Computed values

According to r2SCAN, rhombohedral SrAl2O(BO3)2 (space group R32) has an electronic permittivity of 2.37, a lowest optical vibration at Γ of 27 cm⁻¹ and a highest vibration at Γ, with the longitudinal shift of 1407 cm⁻¹.